Computed values

Calculations on Na9Tl3NiCo7W6O32 (#1) with r2SCAN+U yield a G of 18 GPa and a modulus of elasticity of 49 GPa.
With r²SCAN, we obtain for NaBO2 (I-42d) a G of 98 GPa and a modulus of elasticity of 244 GPa.
Calculations on Li4Mn3Sn2O9 (#185) with r2SCAN+U yield a G of 40 GPa and a modulus of elasticity of 105 GPa.
With r2SCAN+rVV10, we obtain for Ga4Bi3Sb (#215) a G of 27 GPa and a modulus of elasticity of 68 GPa.
Calculations on Fr5InTe4 (C2) with r2SCAN+rVV10 yield a G of 4 GPa and a modulus of elasticity of 12 GPa.
Calculations on BaLaV4As4 (#123) with r²SCAN yield a G of 40 GPa and a modulus of elasticity of 101 GPa.
In experiments on S (Fddd), the Young's modulus is 19.5 GPa. In experiments on S (amorphous, glassy), the shear modulus is 2.1 GPa (273 K). Calculations on S (#152) with r2SCAN+D4 yield a G of 8 GPa and a modulus of elasticity of 21 GPa.
Calculations on Sc2FeRh (#225) with r²SCAN yield a G of 50 GPa and a modulus of elasticity of 130 GPa.
With r²SCAN, we obtain for NiAs-type MgTe (P63/mmc) a G of 24 GPa and a modulus of elasticity of 62 GPa.
With r2SCAN+U, we obtain for CoFe3In4O12 (#194) a G of 76 GPa and a modulus of elasticity of 200 GPa.
With r²SCAN, we obtain for TiAs (#194) a G of 79 GPa and a modulus of elasticity of 197 GPa.
With r²SCAN, we obtain for Mn9FeZnAl4B10 (#38) a G of 136 GPa and a modulus of elasticity of 311 GPa.
Calculations on CuV8O20 (#2) with r²SCAN yield a G of 32 GPa and a modulus of elasticity of 84 GPa.
Experimentally, NbO2 (tetragonal, I41/a) has a shear modulus of 97.7 GPa (298 K, Hill average from single-crystal constants, ultrasonic pulse). Calculations on NbO2 (P21/c) with r²SCAN yield a G of 87 GPa and a modulus of elasticity of 232 GPa.
Calculations on CuPt-ordered Ga2SbAs with r2SCAN+rVV10 yield a G of 39 GPa and a modulus of elasticity of 97 GPa.
With r²SCAN, we obtain for SrNi4BeSi3 (#63) a G of 57 GPa and a modulus of elasticity of 151 GPa.